Ag4TeSe3S2 (Cm, monoclinic) was studied in hybrid DFT (HSE06), where its DOS near E_F (about ±0.4 eV) equals 0.391 states/eV per atom.